Computed values

r²SCAN predicts that hexagonal Ca$_3$GaIn$_2$Mg$_3$ (P$\bar{6}$2m) has an a-axis lattice constant of 7.989 Å, a c-axis lattice parameter of 4.284 Å, a mass density of 3.454 g/cm^3, an avg. NN distance r$_{NN}$ of 3.042 Å and a smallest interatomic separation of 2.860 Å. LDA predicts that orthorhombic BiO$_2$SeY (Cmcm) has a CBM effective mass of 0.53 m_e. r²SCAN+SOC predicts that orthorhombic AgCaGe$_2$ (Pnma) (remark: doubtful: it includes the strain energy of another functional's geometry) has a ΔH$_f$ of -0.4 eV per atom. HSE gives monoclinic Co$_3$Ge$_2$Si$_2$ (Cm) a D(E) averaged from about 0.4 eV below to about 0.4 eV above E$_F$ of 0.450 states/eV per atom. r²SCAN predicts that Mg substituting for Zn in BaZnPb (P63/mmc) (1 in 8) has an a-axis lattice constant of 4.831 Å, a c-axis lattice parameter of 9.917 Å, a ⟨d$_{NN}$⟩ (dopant site, 3-fold coordination) of 2.836 Å and a relative change in volume per atom of 0.951 %. GGA-PBEsol predicts that tetragonal ordered Y$_3$Ag$_2$Al$_{0.5}$Ga$_{0.5}$ (I4/mmm) has a ΔH$_f$ of -0.4 eV per atom. PET-OMat-S (machine-learned potential) gives a cadmium-on-gallium substitution ($\mathrm{Cd_{Ga}}$) (8-fold site) in tetragonal Ga$_3$Ti$_4$V (I4/mmm) (1 out of 12) a ΔE$_{sub}$ of 1.5 eV. vdW-DF2 gives a gallium-on-zinc substitution (GaZn) in monoclinic AlCu$_4$Zn (C2/m) (1 out of 6) (remark: doubtful) a D(E) averaged from about 0.4 eV below to about 0.4 eV above E$_F$ of 0.259 states/eV per atom. evGW0@r²SCAN gives orthorhombic ordered MgS$_{0.2}$Te$_{0.8}$ (Imm2) a theoretical band gap of 3.5 eV. WC gives the (001) surface of orthorhombic CsO4I (Pnma) (7.2 Å film) an EA of 3.7 eV. HSE predicts that Rh5Pt2 (I4/mmm) (remark: doubtful: it includes the strain energy of another functional's geometry) has a ΔH$_f$ of 0.0 eV per atom. GGA-PBEsol gives a neutral As-on-Te antisite in Sc8As3PTe3 (R-3m) (30-atom cell, from the pure elements) a formation enthalpy of -0.2 eV. r²SCAN gives monoclinic ordered Cd$_{0.6}$Hg$_{0.4}$Se$_{0.4}$Te$_{0.6}$ (Cm) an a-axis lattice constant of 15.01 Å, a unit-cell edge length b of 4.546 Å and a c-axis lattice parameter of 11.07 Å. GGA-PBEsol gives S substituting for Se in AgCuIn2Se4 (I-42m) (1 in 16) a ΔE$_{sub}$ of -0.2 eV. BEEF-vdW gives Pt3Ni4 (Immm) (remark: doubtful: it includes the strain energy of another functional's geometry) a ΔH$_f$ of -0.1 eV per atom. r²SCAN gives an indium-on-tin substitution (InSn) in rhombohedral Ge$_{11}$Sn (R3) (1 out of 4) a D(E) averaged from about 0.4 eV below to about 0.4 eV above E$_F$ of 0.095 states/eV per atom. vdW-DF2 gives a tantalum-on-tungsten substitution (TaW) (12-fold site) in rhombohedral TiW (R3) (1 out of 16) a D(E) averaged from about 0.4 eV below to about 0.4 eV above E$_F$ of 1.135 states/eV per atom. r²SCAN predicts that an aluminum-on-tungsten substitution (AlW) in monoclinic P$_2$W (1 out of 12) has an a-axis lattice constant of 8.534 Å, a unit-cell edge length b of 3.218 Å, a c-axis lattice parameter of 7.432 Å, a ⟨d$_{NN}$⟩ (dopant site, 11-fold coordination) of 2.741 Å and a relative change in volume per atom of 0.786 %. HSE predicts that a beryllium-on-magnesium substitution (BeMg) (next to 3 Se and 1 Te) in trigonal Cd$_4$Mg$_2$Se$_5$Te (P3m1) (1 out of 8) has a theoretical widest gap in the density of states around E$_F$ of 1.139 eV and a theoretical ε(lowest unoccupied) − ε(highest occupied) of 1.139 eV. HSE gives orthorhombic Br$_3$FeTl(001) (Pnma) (d$_{slab}$ = 15.1 Å) a maximum atom-resolved spin moment of 3.684 μB. LDA gives orthorhombic ordered AgTe$_{0.5}$S$_{0.5}$ (Cmc2$_1$) a theoretical band gap of 0.0 eV. GGA-PBEsol predicts that a slab cut parallel to the (010) plane of NbPTa$_2$ (approximately 14 Å thick, indexed in the ordered unit cell, with Zr on the outermost Nb sites) has an avg. NN distance r$_{NN}$ of 2.534 Å, a thickness excluding van der Waals radii of 13.39 Å and a nearest-neighbour distance from a substitution site to the rest of the slab of 2.571 Å. HSE predicts that TaW2Mo4 (Cm) (remark: doubtful: it includes the strain energy of another functional's geometry) has a ΔH$_f$ of -0.1 eV per atom. HSE predicts that a neutral rhodium antisite on the zirconium site (RhZr) in cubic MgRhZnZr (F$\bar{4}$3m) (periodic cell with 32 atoms) has a D(E) averaged from about 0.4 eV below to about 0.4 eV above E$_F$ of 0.425 states/eV per atom. AM05 gives monoclinic HfO$_6$V$_2$(110) (C2/m) (d$_{slab}$ = 12.9 Å) (remark: doubtful: it includes the strain energy of another functional's geometry) a surface energy γ of 0.8 J m-2. r²SCAN predicts that the (100) surface of tetragonal CuIn2AsS2 (I-4m2, #119) (8.1 Å thick) has a surface energy γ of 0.5 J m-2. LDA gives the (100) surface of K2CdGeO4 (I-4) (11.8 Å film) (remark: doubtful: it includes the strain energy of another functional's geometry) a surface energy γ of 0.6 J m-2. GGA-PBEsol gives a cadmium-on-iridium substitution (CdIr) (site 2 of 2) in orthorhombic IrTa (Pmma) (1 out of 12) a D(E) averaged from about 0.4 eV below to about 0.4 eV above E$_F$ of 0.752 states/eV per atom. rev-vdW-DF2 predicts that a copper-on-silver substitution (CuAg) (next to 6 Ag and 6 Pt) in rhombohedral Ag$_3$Pt$_2$ (R$\bar{3}$m) (1 out of 21) has a D(E) averaged from about 0.4 eV below to about 0.4 eV above E$_F$ of 0.404 states/eV per atom. HSE gives a titanium-on-tantalum substitution ($\mathrm{Ti_{Ta}}$) in trirutile O$_6$Ta$_2$V (1 out of 8) (remark: not the ground state; doubtful) a theoretical widest gap in the density of states around E$_F$ of 0.811 eV. r²SCAN predicts that the (010) surface of LiSnBr3 (P21/m) (6.5 Å film) has an ionization potential (IP) of 6.1 eV. GGA-PBEsol predicts that an atomically thin sheet of PdSe$_4$Sn has an EA of 5.1 eV.